Calculated properties

AgCuPdSn (space group F-43m) by PET-OMat-S (machine-learned potential) (remark: without LO-TO splitting) => highest Γ-point phonon frequency 153 cm^-1
WC-type NV by PBE (remark: without LO-TO splitting) => highest Γ-point phonon frequency 583 cm^-1